First-principles data

Na2ZrF6 (P-31m), neutral Na interstitial, 27-atom cell, from the pure elements by LDA (remark: doubtful: it includes the strain energy of another functional's geometry) -> formation enthalpy 0.69 eV
ilmenite-type VCuO3 (R-3), rhodium dopant on a vanadium site (Rh_V), substituted fraction x = 1/8 by r²SCAN -> cell parameter a 4.943 angstrom, c 14.04 angstrom, mean dopant–neighbour distance over the 3 closest atoms 2.000 angstrom, change in cell volume per atom 0.445 %
BiAg5Pd6 (Cmmm), (010) slab, slab thickness = 6.2 Å by r²SCAN+rVV10 (remark: doubtful) -> N(E) within ~0.2 eV of EF 0.267 states/eV per atom
Ga2SiS (I-42d) by vdW-DF2 -> mean atomic volume 24.0 Å^3/atom
In5Ni2Zr (I4/mmm), (100) slab, slab thickness = 10.8 Å by HSE06 -> N(E) within ~0.2 eV of EF 0.406 states/eV per atom
Zn2SnRb2Te4 (C2/m), (010) slab, slab thickness = 8.9 Å by PET-MAD-S 1.6 (machine-learned potential) -> specific surface energy 0.29 J m-2
In2Ni6C (P4/mmm), chlorine dopant on a carbon site (ClC), substituted fraction x = 1/4 by HSE12 -> N(E) within ~0.4 eV of EF 0.381 states/eV per atom
Mn3TaTi2 (P4/mmm) by PET-OMat-S (machine-learned potential) -> mean atomic volume 13.7 Å^3/atom
Ni2Y5Te (Fmmm), iodine dopant on a tellurium site (ITe), substituted fraction x = 1/4 by PBEsol -> substitution energy E_sub 0.99 eV
Al4CuRu (P4/nbm), (101) slab, slab thickness = 11.7 Å by rev-vdW-DF2 -> N(E) within ~0.2 eV of EF 0.444 states/eV per atom
KHBr2 (P6_3/mmc), (11-20) slab, slab thickness = 7.7 Å by HSE06 -> slab thickness between the outermost nuclei 5.103 angstrom, shortest interatomic distance d_min 1.688 angstrom
AuCrSe4 (P2/m), neutral vacancy on the gold sublattice (VAu), 24-atom supercell, referenced to the pure elements by r²SCAN+rVV10 (remark: doubtful: it includes the strain energy of another functional's geometry) -> formation enthalpy 1.88 eV
Mg5AuZn2 (I4/mcm) by HSE06 -> formation energy -0.20 eV/atom
Zn3Pt2Rh (P4/mmm), (110) slab, slab thickness = 10.7 Å by r²SCAN -> vacuum work function 4.98 eV
AlIn2Sb3 (Pmmn), (010) slab, slab thickness = 11.7 Å by PBEsol (remark: doubtful) -> N(E) within ~0.2 eV of EF 0.335 states/eV per atom
WAlO4 (C2/m), Re substituting for W, 1 in 6 by r²SCAN+D3(BJ)-ATM -> total magnetization of the cell 1 μ_B, max. atomic spin moment ms 0.461 μ_B